the study of a molecule's splitting in DFT (r2SCAN, on a path from the gas that only a learned potential relaxed) run on Ti5Sb3 in Pnma, (010) surface (remark: on (010)) finished: H2 dissociation barrier starting from the gas-phase molecule at the r2SCAN level = 0 eV
r²SCAN run on AlSbSe3 in Cmc2_1, #36, (010) surface plane (remark: on (010), nearest to Al and Se) finished: H2 dissociation barrier starting from the gas-phase molecule at the r2SCAN level = 1.982 eV